DFT results

Within r2SCAN+rVV10, InSe (C2/m, no. 12) (300 K) is found to have a median vg of heat-carrying phonons along the direction of lowest κ of 0.88 km s⁻¹ and a median lifetime of heat-carrying phonons along the direction of lowest thermal conductivity of 19 ps.
GdO2Rb (R-3m, no. 166) (300 K) was studied in r²SCAN, where its median group velocity vg of the heat carriers in the direction of maximum thermal conductivity equals 1.9 km s⁻¹ and its median lifetime of phonons carrying heat along the best-conducting direction equals 7.8 ps.
BF3OSr (P2_1/c, no. 14) (300 K) was studied in r²SCAN, where its median group velocity vg of the heat carriers in the direction of maximum thermal conductivity equals 2.1 km s⁻¹ and its median lifetime of phonons carrying heat along the best-conducting direction equals 1.4 ps.
Within r2SCAN+rVV10, Cs2Ni3S4 (P63/mmc) (at 600 K) is found to have a median vg of heat-carrying phonons along the direction of lowest κ of 1.7 km s⁻¹ and a median lifetime of heat-carrying phonons along the direction of lowest thermal conductivity of 6.8 ps.